Calculated properties

At the RPBE on r2SCAN geometries level, Cd on V's site in V2N (space group P-31m) (rich limits set by the pure elements or spontaneous vacancies, ignoring other compounds) (remark: not checked against measurements) shows a solution energy of Cd under V-rich conditions, relative to bulk Cd of 4.25 eV and a solution energy of Cd under N-rich conditions, relative to bulk Cd of 2.98 eV.
According to r2SCAN+rVV10 on r2SCAN geometries, interstitial Ir in amorphous Na2Si2O5 (q = +1, EF = Eg/2 above the VBM, average of the lowest-energy sites of all cells) (remark: not checked against measurements; a learned potential made the glass) has a solution energy referenced to bulk Ir of 3.49 eV and a solution energy relative to a free Ir atom of -4.08 eV.
According to optB86b-vdW on r2SCAN geometries, La on Al's site in V2AlC (space group P63/mmc) (remark: not checked against measurements; may not be converged with the cell's size) has a solution energy of La relative to bulk La and bulk Al of 3.32 eV.
According to optB86b-vdW on r2SCAN geometries, a Bi dopant on an Al site in CuAl2 (space group #140) (chemical potentials bounded by the elemental phases or spontaneous vacancy formation, competing compounds not considered) (remark: not checked against measurements) has a solution energy of Bi under Cu-rich conditions, relative to bulk Bi of 1.06 eV and a solution energy of Bi under Al-rich conditions, relative to bulk Bi of 1.30 eV.
At the r2SCAN level, an extra Li atom in amorphous Cu50Ta50 (relaxed from the largest voids, mean over sites) (remark: not checked against measurements; a learned potential made the glass) shows a solution energy referenced to bulk Li of 0.58 eV and a solution energy at the transition state of the lowest-barrier hop (bulk Li reference) of 1.50 eV.
At the RPBE on r2SCAN geometries level, Cd_Zr in CZr (space group Fm-3m) (remark: not checked against measurements) shows a solution energy of Cd relative to bulk Cd and bulk Zr of 6.78 eV.
At the r2SCAN level, Sb_i in AlCTa2 (space group P6_3/mmc) (remark: not checked against measurements; it pushes an atom of Al off its site) shows a solution energy of Sb relative to bulk Sb of 3.36 eV.
According to optB86b-vdW on r2SCAN geometries, Zr_Ta in CTa2 (space group P-3m1) (remark: not checked against measurements) has a solution energy of Zr relative to bulk Zr and bulk Ta of 0.19 eV.
According to PBEsol on r2SCAN geometries, Ir_Ta in Ta (space group Im-3m) (remark: not checked against measurements) has a solution energy of Ir relative to bulk Ir of -1.77 eV.
According to RPBE on r2SCAN geometries, Co on N's site in TaN (space group P-62m) (remark: not checked against measurements; may not be converged with the cell's size) has a heat of solution of cobalt (references: bulk Co, N2) of 5.60 eV.
According to PBEsol on r2SCAN geometries, Pd_B in B2Ta (space group P6/mmm) (remark: not checked against measurements) has a solution energy of Pd relative to bulk Pd and bulk B of 2.02 eV.
According to optB86b-vdW on r2SCAN geometries, Re_i in CMo2 (space group Pbcn) (remark: not checked against measurements; it pushes an atom of Mo off its site) has a solution energy of Re relative to bulk Re of 5.95 eV.
According to optB86b-vdW on r2SCAN geometries, Ca_Mo in Mo3Si (space group Pm-3n) (Δμi ≤ 0 and vacancy E_f ≥ 0 as the only bounds on the rich limits, no limits from other compounds) (remark: not checked against measurements) has a solution energy of Ca under Mo-rich conditions, relative to bulk Ca of 2.51 eV and a solution energy of Ca under Si-rich conditions, relative to bulk Ca of 2.10 eV.
According to r2SCAN, Fe on W's site in WC (space group P-6m2) (remark: not checked against measurements) has a solution energy of Fe relative to bulk Fe and bulk W of 2.53 eV.
At the r2SCAN+rVV10 level, one Ne atom in a-Ga2O3 (lowest-energy solute site in one amorphous cell, centred 2.28 Å from the nearest atom of the solute-free host, minimum solute–host separation r(Ne–O) = 2.46 Å) (remark: not checked against measurements; a learned potential made the glass; bonds of the glass change) shows a gas insertion energy E_ins (w.r.t. the free gas, negative for binding) of 0.35 eV and a zero-point correction to the dissolution energy of 0.03 eV.
At the r2SCAN level, Zn_N in N5Ta4 (space group I4/m) (lowest-energy inequivalent site, rich limits bounded by the elemental phases or spontaneous vacancy formation, competing compounds not considered) (remark: not checked against measurements) shows a solution energy of Zn under Ta-rich conditions, relative to bulk Zn of 1.95 eV and a solution energy of Zn under N-rich conditions, relative to bulk Zn of 3.52 eV.